Computed values

Formula; Symmetry; Case; Theory; Remark; Surface energy γ [J m⁻²]
(103) Al₂CoMn surface; P4/mmm; -; DFT (r2SCAN); -; 1.99
(21̄1̄3) In₈Pd₆Li surface; R3̄; -; DFT (r2SCAN); -; 0.98
(110) NbI₃Cl surface; C2/m; -; r2SCAN+rVV10; -; 0.15
(001) In₈SiO₁₄ surface; Pmc2₁; -; DFT (r2SCAN); may be polar; 0.82
(021) orthorhombic MoF₆ surface; -; -; r2SCAN+rVV10; -; 0.14
(201) NbTa₂B₂ surface; P4/mbm; -; DFT (r2SCAN); -; 3.10
(021) FeSrTeO₆ surface; C2; -; DFT (r2SCAN); may be polar; 0.95
Ba3SiO5; I4/mcm; (301) surface; DFT (r2SCAN); may be polar; 0.89
cementite (Fe3C); Pnma; (001) surface; DFT (r2SCAN); -; 2.18
(001) RhNi₃Si₄ surface; Pm; non-spin-polarized; DFT (r2SCAN); -; 1.95
(512̄) GaZnAgTe₃ surface; Cm; -; r2SCAN+rVV10; -; 0.41
Sc4HfN4; R-3m; (10-17) surface; DFT (r2SCAN); -; 1.57